Simulation summary

1. TaF5 + AlI2 → TaF4 + AlFI2 reaction with all species adsorbed on Al-terminated Al3Ta(110): harmonic transition-state theory on rev-vdW-DF2 (remark: this method missed its lab check on barriers) log10 of the forward rate coefficient in s⁻¹ per surface site at 200 °C, for unit coverages of the reactants 11.7, log10 of the forward rate coefficient in s⁻¹ per surface site at 300 °C, for unit coverages of the reactants 11.9, log10 of the forward rate coefficient in s⁻¹ per surface site at 400 °C, for unit coverages of the reactants 12.0, 300 °C reverse rate constant per site at unit coverages, log10(k/s⁻¹) 4.6
2. MoSi2 in I4/mmm, C11b structure, under a constant hydrostatic tension of 2 GPa, in tension along [100], other stresses relaxed, stress and strain counted from the hydrostatic state: r2SCAN (remark: not checked against measurements; approximate; only a few wavevectors were tested) ideal strength (true stress, limited by phonon instability) 37.7 GPa, tensile engineering strain at first instability 14.7 %
3. F-atom loss on electron ionization of gaseous WHF3 (products: WHF2⁺ + F + 2 e⁻): PBE0-D3(BJ)//ωB97X-D3(BJ) (remark: not checked against measurements) thermochemical threshold at 0 K 13.68 eV
4. amorphous form of InGaZnO4, Ga atom (bonded to 4 O; 3.36 Å from the defect) at an O vacancy holding two H (charge 0; as two H on metals; the missing O was bonded to 3 In and 1 Ga; nearest metals Ga at 1.7 Å, In at 2.1 Å, In at 2.3 Å, In at 2.6 Å and Zn at 3.4 Å): HSE06 on r²SCAN geometries (remark: such values missed their lab check; a learned potential made the glass) C_Q(⁷¹Ga) 17.0 MHz